First-principles data

We ran r2SCAN meta-GGA on tetragonal CNiPdY2 (space group P4/mmm) and found that its Ni–C nearest-neighbor distance is 1.80 Å, its Y–C nearest-neighbor distance is 2.48 Å and its Y–Pd nearest-neighbor distance is 3.07 Å.
We ran r2SCAN+U on monoclinic Ag2NpO4 (space group C2/m) and found that its Np–O nearest-neighbor distance is 1.92 Å and its Ag–O nearest-neighbor distance is 2.12 Å.
We ran r2SCAN+rVV10 on orthorhombic C16H16O7 (space group Fdd2) and found that its C–H nearest-neighbor distance is 1.08 Å and its C–O nearest-neighbor distance is 1.37 Å.
We ran r2SCAN meta-GGA on trigonal ClH2IO2Sr2 (space group P3m1) and found that its O–H nearest-neighbor distance is 0.97 Å, its Sr–O nearest-neighbor distance is 2.51 Å, its H–Cl nearest-neighbor distance is 2.85 Å and its H–I nearest-neighbor distance is 3.07 Å.
We ran r2SCAN meta-GGA on cubic AlCs2H6Tl (space group Fm-3m) and found that its Al–H nearest-neighbor distance is 1.78 Å, its Tl–H nearest-neighbor distance is 2.63 Å and its Cs–H nearest-neighbor distance is 3.15 Å.
We ran r2SCAN meta-GGA on orthorhombic KNbO8V2 (space group Pnma) and found that its V–O nearest-neighbor distance is 1.60 Å, its Nb–O nearest-neighbor distance is 1.95 Å and its K–O nearest-neighbor distance is 2.66 Å.
We ran r2SCAN meta-GGA on monoclinic F7IrLi3 (space group Cm) and found that its Li–F nearest-neighbor distance is 1.76 Å and its Ir–F nearest-neighbor distance is 1.91 Å.
We ran r2SCAN+rVV10 on monoclinic I4LiPbRb (space group P2_1/m) and found that its Li–I nearest-neighbor distance is 2.66 Å, its Pb–I nearest-neighbor distance is 3.17 Å and its Rb–I nearest-neighbor distance is 3.50 Å.
We ran r2SCAN meta-GGA on tetragonal AuBa2Ga3Zn4 (space group P-4m2) and found that its Au–Zn nearest-neighbor distance is 2.64 Å, its Zn–Ga nearest-neighbor distance is 2.64 Å and its Ba–Zn nearest-neighbor distance is 3.49 Å.
We ran r2SCAN meta-GGA on AgAu2Sn4 (space group R-3m) and found that its Au–Sn nearest-neighbor distance is 2.77 Å, its Ag–Au nearest-neighbor distance is 2.80 Å and its Ag–Sn nearest-neighbor distance is 2.96 Å.
We ran r2SCAN meta-GGA on tetragonal CLaMn2Si2 (space group P4/mmm) and found that its Mn–C nearest-neighbor distance is 2.04 Å, its Mn–Si nearest-neighbor distance is 2.51 Å and its La–C nearest-neighbor distance is 2.72 Å.
We ran r2SCAN meta-GGA on tetragonal AlCo2GaHf2Ir2 (space group P-4m2) and found that its Hf–Ir nearest-neighbor distance is 2.67 Å, its Ir–Al nearest-neighbor distance is 2.67 Å, its Co–Ga nearest-neighbor distance is 2.68 Å and its Hf–Co nearest-neighbor distance is 2.68 Å.
When HfZr3CN3 (space group Pm-3m) is calculated with r2SCAN meta-GGA, the Hf–N nearest-neighbor distance is 2.30 Å and the Zr–C nearest-neighbor distance is 2.30 Å.
We ran r2SCAN+U+rVV10 on monoclinic Cl6MnSc (space group C2) and found that its Mn–Cl nearest-neighbor distance is 2.29 Å and its Sc–Cl nearest-neighbor distance is 2.44 Å.
When orthorhombic Co2MnS4 (space group Imma) is calculated with r2SCAN meta-GGA, the Co–S nearest-neighbor distance is 2.20 Å and the Mn–S nearest-neighbor distance is 2.37 Å.
We ran r2SCAN meta-GGA on tetragonal CuY4Zn (space group P4/mmm) and found that its Y–Cu nearest-neighbor distance is 3.01 Å and its Y–Zn nearest-neighbor distance is 3.08 Å.
We ran r2SCAN meta-GGA on hexagonal C2SbY3 (space group P6_3/mmc) and found that its Y–C nearest-neighbor distance is 2.42 Å and its Y–Sb nearest-neighbor distance is 3.34 Å.
We ran r2SCAN meta-GGA on tetragonal Al3AuSc4 (space group P4/mmm) and found that its Sc–Au nearest-neighbor distance is 2.91 Å and its Sc–Al nearest-neighbor distance is 2.92 Å.
We ran r2SCAN+rVV10 on CmI2Cl (space group C2/m) and found that its shortest Cm–Cl bond length is 2.71 Å and its shortest Cm–I bond length is 3.08 Å.
We ran r2SCAN+rVV10 on monoclinic C14H8O3 (space group C2/c) and found that its C–H nearest-neighbor distance is 1.08 Å, its C–O nearest-neighbor distance is 1.21 Å and its closest C–C contact distance is 1.39 Å.
We ran r2SCAN meta-GGA on rhombohedral BLa2NiPt6 (space group R-3m) and found that its Pt–B nearest-neighbor distance is 2.11 Å, its Ni–Pt nearest-neighbor distance is 2.56 Å and its La–Pt nearest-neighbor distance is 3.07 Å.
We ran r2SCAN+rVV10 on rhombohedral PaRb4S8Y3 (space group R-3m) and found that its Y–S nearest-neighbor distance is 2.77 Å, its Pa–S nearest-neighbor distance is 2.78 Å and its Rb–S nearest-neighbor distance is 3.29 Å.
When monoclinic C24H10N2Na2O18Zn4 (space group C2/m) is calculated with r2SCAN+rVV10, the O–H nearest-neighbor distance is 0.99 Å, the C–H nearest-neighbor distance is 1.08 Å, the C–O nearest-neighbor distance is 1.24 Å, the C–N nearest-neighbor distance is 1.33 Å, the closest C–C contact distance is 1.39 Å and the Zn–O nearest-neighbor distance is 1.89 Å.
When tetragonal Mg5Zn (space group P4/mmm) is calculated with r2SCAN meta-GGA, the Mg–Zn nearest-neighbor distance is 2.84 Å and the closest Mg–Mg contact distance is 3.16 Å.
We ran r2SCAN+rVV10 on K3Be2Cl8 (space group R-3m) and found that its Be–Cl nearest-neighbor distance is 2.01 Å and its K–Cl nearest-neighbor distance is 3.06 Å.
We ran r2SCAN meta-GGA on tetragonal BaY4Zn5 (space group P4/mmm) and found that its Y–Zn nearest-neighbor distance is 3.01 Å and its Ba–Zn nearest-neighbor distance is 3.52 Å.
We ran r2SCAN+rVV10 on K3SeF (space group Pm-3m) and found that its K–F nearest-neighbor distance is 2.53 Å and its K–Se nearest-neighbor distance is 3.57 Å.
We ran r2SCAN+U on monoclinic IO8P2Pu (space group C2/m) and found that its P–O nearest-neighbor distance is 1.52 Å, its I–O nearest-neighbor distance is 2.08 Å and its Pu–O nearest-neighbor distance is 2.22 Å.
We ran r2SCAN+rVV10 on monoclinic Fr2H5Rb3 (space group C2/m) and found that its Rb–H nearest-neighbor distance is 2.73 Å and its Fr–H nearest-neighbor distance is 3.20 Å.
When monoclinic platinum(IV) sulfide (space group P2_1/c) is calculated with r2SCAN+rVV10, the closest S–S contact distance is 2.13 Å and the Pt–S nearest-neighbor distance is 2.31 Å.
We ran r2SCAN meta-GGA on tetragonal Ba2Ga4Pd3Pt (space group P-4m2) and found that its Pd–Ga nearest-neighbor distance is 2.55 Å, its Pt–Ga nearest-neighbor distance is 2.55 Å and its Ba–Pd nearest-neighbor distance is 3.43 Å.
We ran r2SCAN+rVV10 on orthorhombic LaSb3Ti (space group Pbcm) and found that its Ti–Sb nearest-neighbor distance is 2.75 Å, its closest Sb–Sb contact distance is 3.09 Å and its La–Sb nearest-neighbor distance is 3.34 Å.